Computed values

Formula	Space group	Case	Method	Result
HfTaW2Ge2	P4mm	-	DFT (r2SCAN)	formation energy -0.20 eV per atom
hafnium tetrachloride (HfCl4)	P2/c	(001)-plane biaxial strain: +2%, cell clamped out of plane	DFT (LDA)	calculated band gap 3.75 eV
BeAs2	C2/c	-	revTPSS	mean electron effective mass 0.16 electron masses
MnFe3Ga4	P4/mmm	-	DFT-PBEsol	bulk modulus 185 GPa
Hg2Cd6S7Se	P3m1	-	WC	mean electron effective mass 0.07 electron masses
MoVGaC	P-3m1	-	DFT (LDA)	density of states within about 0.2 eV of the Fermi level 0.518 states/eV per atom
Sc4C2SbAs	P-6m2	(11-20) biaxial strain, ε = +1%	DFT-PBEsol	density of states within about 0.2 eV of the Fermi level 0.299 states/eV per atom; energy relative to the unstrained cell 2.057 meV/atom; mean in-plane stress, positive in tension 2.072 GPa
PbBiAsO5	P-1	-	HISS	calculated smallest direct gap 5.177 eV
MoZr2Se3Te3	P3m1	-	r²SCAN+rVV10	formation energy -0.85 eV per atom
B5PAs3Sb	R3m	(0001) biaxial strain, ε = -1%	DFT (r2SCAN)	mean electron effective mass 0.30 electron masses
CdN3	P21/c	-	HSE06+D3	shortest distance from Cd to its first shell of neighbours 2.342 Å; longest distance from Cd to its first shell of neighbours 3.167 Å
Hf3PdO	Cmcm	-	PET-OMat-S (machine-learned potential)	volume 16.6 Å³ per atom